Computed values

According to PW91, SrAl2Si2 (P-3m1) has a near-Fermi-level density of states (DOS, window half-width ≈ 0.2 eV) of 0.127 states/eV per atom.
At the DFT-r2SCAN level, GeZr3O8 (R-3m) shows a calculated energy gap of 2.70 eV.
At the DFT-r2SCAN level, ordered Al0.5Ga0.5B2N3 (Pm) (-2% biaxial strain in the (001) plane) shows an energy difference ΔE with respect to the unstrained lattice of 13.52 meV/atom and a mean biaxial stress (tension positive) of -14.49 GPa.
According to DFT-r2SCAN, ordered Mg0.8Zn0.2S (C2/m) has an orientationally averaged effective hole mass (harmonic average) of 0.652 m₀.
According to rSCAN, zinc blende gallium bismuthide (at 1 GPa) has a calculated energy gap of 0.00 eV.
According to PBE+U, KCoInF6 (Imma) has an a-axis length of 7.456 angstrom, a b-axis length of 7.857 angstrom and a cell length c of 11.02 angstrom.
According to DFT-PBE, tetragonal SrZrO3 (I4/mcm) (+1.6% uniaxial strain along [001], other dimensions held) has a mean nearest-neighbour distance of 2.224 angstrom, a shortest Sr nearest-neighbour distance of 2.658 angstrom and a longest Sr bond length in the first coordination shell of 2.908 angstrom.
At the DFT-PBEsol level, Sn7Si5 (P3m1) (+2.4% uniaxial strain along [11-20]) shows an a-axis length of 4.238 angstrom, a cell length c of 21.39 angstrom, a mass density of 4.765 g/cc, a mean nearest-neighbour distance of 2.590 angstrom, a shortest Sn nearest-neighbour distance of 2.601 angstrom and a longest Sn bond length in the first coordination shell of 2.789 angstrom.